* corundum (Al2O3), oxygen-site nitrogen, defect charge of +3: r²SCAN (remark: such values missed their lab check) defect-induced change in the 1s binding energy of one oxygen atom 2.8 Å from the center of the defect (initial-state model, relative to the perfect crystal) 1.59 eV, initial-state O 1s core-level binding-energy shift relative to the perfect crystal (single atom 2.9 Å from the defect center, lower value of the 2 inequivalent sites at that distance) 1.18 eV, initial-state ΔEB(O 1s) w.r.t. perfect crystal (one atom at r = 2.9 Å from defect center, higher-valued of 2 site types at this r) 1.27 eV, defect-induced change in the 1s binding energy of one oxygen atom 3.2 Å from the center of the defect (initial-state model, relative to the perfect crystal) 1.16 eV
* monoclinic HfO2, interstitial oxygen next to hafnium-site zirconium, defect charge of +2: r²SCAN (remark: such values missed their lab check) defect-induced change in the 1s binding energy of one oxygen atom 1.3 Å from the center of the defect (initial-state model, relative to the perfect crystal) 3.82 eV, defect-induced change in the 1s binding energy of one oxygen atom 1.5 Å from the center of the defect (initial-state model, relative to the perfect crystal) 6.13 eV, defect-induced change in the 1s binding energy of one oxygen atom 1.6 Å from the center of the defect (initial-state model, relative to the perfect crystal) 0.51 eV, defect-induced change in the 1s binding energy of one oxygen atom 2.1 Å from the center of the defect (initial-state model, relative to the perfect crystal) 0.67 eV, defect-induced change in the 1s binding energy of one oxygen atom 2.4 Å from the center of the defect (initial-state model, relative to the perfect crystal) 0.47 eV, initial-state O 1s core-level binding-energy shift relative to the perfect crystal (single atom 2.9 Å from the defect center, lower value of the 2 inequivalent sites at that distance) 0.40 eV